- gaseous BCl3(py), name: trichloro(pyridine)boron: G0W0@ωB97X-D3(BJ)//ωB97X-D3(BJ) (remark: not checked against measurements) binding energy of occupied level 23, counted from the highest, with levels of like energy grouped 31.2 eV